{"formula": "AuCuCl6", "sg": "R-3, rhombohedral", "xc": "GGA-PBEsol", "ΔHf [eV per atom]": -0.28}